Computed values

Crystal  Symmetry  Case  Functional  Result
VAlO₃  R3c  spins ferromagnetic  DFT-PBEsol  highest spin magnetic moment among all atomic sites 1.807 Bohr magnetons
ordered PbSn₀.₅Ge₀.₅  P-4m2  -  DFT-r2SCAN  average volume per atom 35.2 Å3/atom
ordered W₀.₅Mo₀.₅Se₂  -  free-standing 2D crystal  DFT-PBE  E_vac − E_CBM 3.76 eV
SnSSe  -  free-standing 2D crystal  PBEsol+SOC  calculated E_gap 0.77 eV